In2AlN2P (space group Imm2) was studied in HISS, where its volume equals 16 Å³ per atom.
The (010) surface plane of SnCdO3 (space group P21/m) (thickness t = 8.1 Å) was studied in hybrid DFT (HSE06), where its electron affinity equals 4.4 eV.
Neutral interstitial Sn (Sn_i) in Sn2Zn2Sr3 (space group Immm) (simulation box of 35 atoms) was studied in optB86b-vdW, where its density of states within about 0.4 eV of the Fermi level equals 0.478 states/eV per atom.
Pd2LaSbP (space group P4/nmm) was studied in PET-OMat-S (machine-learned potential), where its elastic constant C44 equals 30.43 GPa, its Poisson's ratio (Hill average) equals 0.356, its longitudinal speed of sound in a polycrystal equals 4.266 km/s, its transverse speed of sound in a polycrystal equals 2.017 km/s and its elastic Debye temperature equals 246.1 K.